compound, symmetry, method, result
La4Ag2O, I4/mmm, r2SCAN meta-GGA, nearest neighbours (La–O) 2.51 Å; nearest neighbours (La–Ag) 2.91 Å
CsAuBr2, R-3m, r2SCAN+rVV10, formation energy -0.96 eV per atom